{"formula": "C18H32CuN2O8P2", "sg": "P-1", "xc": "r2SCAN+rVV10", "electrons per atom (filled shells, C 2p)": 2.9, "band centre from the valence band top (filled shells, C 2p) [eV]": -4.85, "electrons per atom (filled shells, P 3p)": 1.3, "band centre from the valence band top (filled shells, P 3p) [eV]": -5.83, "electrons per atom (filled shells, O 2p)": 5.0, "band centre from the valence band top (filled shells, O 2p) [eV]": -3.67}
{"formula": "EuRh2Ge2", "sg": "I4/mmm", "xc": "r2SCAN", "electrons per atom (filled shells, Eu 5d)": 1.7, "band centre from the Fermi level (filled shells, Eu 5d) [eV]": -3.69, "electrons per atom (filled shells, Eu 4f)": 6.8, "band centre from the Fermi level (filled shells, Eu 4f) [eV]": -0.39, "electrons per atom (filled shells, Rh 4d)": 8.3, "band centre from the Fermi level (filled shells, Rh 4d) [eV]": -3.04}
{"formula": "K5Tl(CO3)Se3", "sg": "#2", "xc": "r2SCAN", "electrons per atom (filled shells, K 3p)": 6.0, "band centre from the valence band top (filled shells, K 3p) [eV]": -13.12, "electrons per atom (filled shells, Tl 6s)": 1.2, "band centre from the valence band top (filled shells, Tl 6s) [eV]": -5.85, "electrons per atom (filled shells, Tl 6p)": 1.4, "band centre from the valence band top (filled shells, Tl 6p) [eV]": -3.02}
{"formula": "MnFe4", "sg": "#87", "xc": "r2SCAN", "electrons per atom (filled shells, Mn 3d)": 5.7, "band centre from the Fermi level (filled shells, Mn 3d) [eV]": -2.02, "electrons per atom (filled shells, Fe 3d)": 6.8, "band centre from the Fermi level (filled shells, Fe 3d) [eV]": -2.31}
{"formula": "Zr2Ni2SnSb", "sg": "#122", "xc": "r2SCAN", "electrons per atom (filled shells, Zr 4d)": 3.2, "band centre from the Fermi level (filled shells, Zr 4d) [eV]": -3.20, "electrons per atom (filled shells, Ni 3d)": 8.9, "band centre from the Fermi level (filled shells, Ni 3d) [eV]": -3.06, "electrons per atom (filled shells, Sn 5s)": 1.3, "band centre from the Fermi level (filled shells, Sn 5s) [eV]": -8.88}
{"formula": "C7H2F4N2O", "sg": "P21/c", "xc": "r2SCAN+rVV10", "electrons per atom (filled shells, N 2p)": 3.7, "band centre from the valence band top (filled shells, N 2p) [eV]": -6.45, "electrons per atom (filled shells, F 2p)": 5.2, "band centre from the valence band top (filled shells, F 2p) [eV]": -6.32}
{"formula": "EuYb2SbBr3", "sg": "#123", "xc": "r2SCAN+rVV10", "electrons per atom (filled shells, Eu 5d)": 1.3, "band centre from the Fermi level (filled shells, Eu 5d) [eV]": -4.31, "electrons per atom (filled shells, Eu 4f)": 6.9, "band centre from the Fermi level (filled shells, Eu 4f) [eV]": -0.39, "electrons per atom (filled shells, Yb 5d)": 1.3, "band centre from the Fermi level (filled shells, Yb 5d) [eV]": -4.44}
{"formula": "BiMnGeO5", "sg": "#15", "xc": "r2SCAN+U", "electrons per atom (filled shells, Ge 4s)": 0.5, "band centre from the valence band top (filled shells, Ge 4s) [eV]": -7.40, "electrons per atom (filled shells, Ge 4p)": 1.0, "band centre from the valence band top (filled shells, Ge 4p) [eV]": -4.50, "electrons per atom (filled shells, O 2p)": 5.0, "band centre from the valence band top (filled shells, O 2p) [eV]": -2.89}
{"formula": "C4H6EuN3O7", "sg": "#154", "xc": "r2SCAN+rVV10", "electrons per atom (filled shells, Eu 5d)": 1.2, "band centre from the valence band top (filled shells, Eu 5d) [eV]": -3.39, "electrons per atom (filled shells, Eu 4f)": 6.2, "band centre from the valence band top (filled shells, Eu 4f) [eV]": -0.87, "electrons per atom (filled shells, C 2p)": 2.2, "band centre from the valence band top (filled shells, C 2p) [eV]": -5.41}
{"formula": "Ba5RhPd", "sg": "C2/c", "xc": "r2SCAN", "electrons per atom (filled shells, Ba 5p)": 6.0, "band centre from the Fermi level (filled shells, Ba 5p) [eV]": -14.20, "electrons per atom (filled shells, Rh 4d)": 9.1, "band centre from the Fermi level (filled shells, Rh 4d) [eV]": -1.90, "electrons per atom (filled shells, Pd 4d)": 9.7, "band centre from the Fermi level (filled shells, Pd 4d) [eV]": -2.60}
{"formula": "Mn4CoGaN2", "sg": "P-6m2", "xc": "r2SCAN", "electrons per atom (filled shells, Ga 4p)": 2.4, "band centre from the Fermi level (filled shells, Ga 4p) [eV]": -4.10, "electrons per atom (filled shells, N 2p)": 4.3, "band centre from the Fermi level (filled shells, N 2p) [eV]": -5.73}
{"formula": "Y6Ag5Zn", "sg": "#65", "xc": "r2SCAN", "electrons per atom (filled shells, Y 4d)": 2.2, "band centre from the Fermi level (filled shells, Y 4d) [eV]": -1.87, "electrons per atom (filled shells, Ag 4d)": 9.7, "band centre from the Fermi level (filled shells, Ag 4d) [eV]": -5.25, "electrons per atom (filled shells, Zn 3d)": 9.9, "band centre from the Fermi level (filled shells, Zn 3d) [eV]": -7.18}
{"formula": "Sr2Ag3Au", "sg": "#8", "xc": "r2SCAN", "electrons per atom (filled shells, Ag 4d)": 9.9, "band centre from the Fermi level (filled shells, Ag 4d) [eV]": -4.95, "electrons per atom (filled shells, Au 5d)": 9.8, "band centre from the Fermi level (filled shells, Au 5d) [eV]": -4.49}
{"formula": "Na4In3SbSe8", "sg": "#166", "xc": "r2SCAN+rVV10", "electrons per atom (filled shells, In 5s)": 1.0, "band centre from the valence band top (filled shells, In 5s) [eV]": -6.14, "electrons per atom (filled shells, In 5p)": 1.6, "electrons per atom (filled shells, Sb 5s)": 2.0, "band centre from the valence band top (filled shells, Sb 5s) [eV]": -7.85, "electrons per atom (filled shells, Sb 5p)": 2.3}
{"formula": "Mn2FeCo2IrAl2", "sg": "#115", "xc": "r2SCAN", "electrons per atom (filled shells, Mn 3d)": 5.7, "band centre from the Fermi level (filled shells, Mn 3d) [eV]": -2.64, "electrons per atom (filled shells, Fe 3d)": 6.9, "band centre from the Fermi level (filled shells, Fe 3d) [eV]": -2.40, "electrons per atom (filled shells, Co 3d)": 7.9, "band centre from the Fermi level (filled shells, Co 3d) [eV]": -1.98}
{"formula": "La2Pd4Zn3Al", "sg": "#115", "xc": "r2SCAN", "electrons per atom (filled shells, Zn 3d)": 10, "band centre from the Fermi level (filled shells, Zn 3d) [eV]": -7.38, "electrons per atom (filled shells, Al 3p)": 2.3, "band centre from the Fermi level (filled shells, Al 3p) [eV]": -2.82}
{"formula": "YAu4In", "sg": "#65", "xc": "r2SCAN", "electrons per atom (filled shells, Y 4d)": 2.3, "band centre from the Fermi level (filled shells, Y 4d) [eV]": -3.08, "electrons per atom (filled shells, Au 5d)": 9.6, "band centre from the Fermi level (filled shells, Au 5d) [eV]": -4.69, "electrons per atom (filled shells, In 5s)": 1.3, "band centre from the Fermi level (filled shells, In 5s) [eV]": -6.05}
{"formula": "HfTa3Ga2", "sg": "#42", "xc": "r2SCAN", "electrons per atom (filled shells, Ga 4p)": 2.5, "band centre from the Fermi level (filled shells, Ga 4p) [eV]": -3.29}
{"formula": "CePtAl4Ge2", "sg": "#166", "xc": "r2SCAN", "electrons per atom (filled shells, Ce 5d)": 2.0, "band centre from the Fermi level (filled shells, Ce 5d) [eV]": -2.77, "electrons per atom (filled shells, Ce 4f)": 1.2, "band centre from the Fermi level (filled shells, Ce 4f) [eV]": -0.25, "electrons per atom (filled shells, Pt 5d)": 9.0, "band centre from the Fermi level (filled shells, Pt 5d) [eV]": -4.71}
{"formula": "Tb3CuGeSe7", "sg": "P63", "xc": "r2SCAN", "electrons per atom (filled shells, Tb 5d)": 1.8, "electrons per atom (filled shells, Cu 3d)": 9.7, "band centre from the valence band top (filled shells, Cu 3d) [eV]": -1.79, "electrons per atom (filled shells, Ge 4s)": 1.3, "band centre from the valence band top (filled shells, Ge 4s) [eV]": -9.74, "electrons per atom (filled shells, Ge 4p)": 2.2}
{"formula": "Cs3Bi2PuTe6", "sg": "#12", "xc": "r2SCAN+rVV10", "electrons per atom (filled shells, Pu 5f)": 5.3, "band centre from the valence band top (filled shells, Pu 5f) [eV]": -0.55, "electrons per atom (filled shells, Te 5s)": 1.8, "band centre from the valence band top (filled shells, Te 5s) [eV]": -10.19, "electrons per atom (filled shells, Te 5p)": 4.7, "band centre from the valence band top (filled shells, Te 5p) [eV]": -1.65}
{"formula": "C22H18N4O2S2", "sg": "#2", "xc": "r2SCAN+rVV10", "electrons per atom (filled shells, N 2p)": 3.6, "band centre from the valence band top (filled shells, N 2p) [eV]": -6.41, "electrons per atom (filled shells, S 3p)": 4.4, "band centre from the valence band top (filled shells, S 3p) [eV]": -1.38}
{"formula": "Ti3PdZn4", "sg": "#123", "xc": "r2SCAN", "electrons per atom (filled shells, Ti 3d)": 3.2, "band centre from the Fermi level (filled shells, Ti 3d) [eV]": -1.56, "electrons per atom (filled shells, Pd 4d)": 9.6, "band centre from the Fermi level (filled shells, Pd 4d) [eV]": -3.25, "electrons per atom (filled shells, Zn 3d)": 9.9, "band centre from the Fermi level (filled shells, Zn 3d) [eV]": -7.44}
{"formula": "CaMnOS", "sg": "#186", "xc": "r2SCAN", "electrons per atom (filled shells, Mn 3d)": 5.3, "band centre from the valence band top (filled shells, Mn 3d) [eV]": -2.15, "electrons per atom (filled shells, O 2p)": 5.3, "band centre from the valence band top (filled shells, O 2p) [eV]": -2.82, "electrons per atom (filled shells, S 3p)": 5.2, "band centre from the valence band top (filled shells, S 3p) [eV]": -3.11}